According to DFT-r2SCAN, orthorhombic B4NiY [Cmmm, No. 65] has a small-sphere absorption in water over the 400–700 nm range of 14 μm²/μm³ and a small-sphere absorption in water over the 700–1350 nm range of 9.0 μm²/μm³.
According to r2SCAN+rVV10, rhombohedral Pt3RhSe8 [R-3m, No. 166] has a Pt 5d electron count per atom (filled states) of 8.4, a normalized first moment of the occupied Pt 5d projected density of states about EF of -3.97 eV, a Rh 4d electron count per atom (filled states) of 7.9, a normalized first moment of the occupied Rh 4d projected density of states about EF of -2.43 eV, a Se 4p electron count per atom (filled states) of 4.3 and a normalized first moment of the occupied Se 4p projected density of states about EF of -3.29 eV.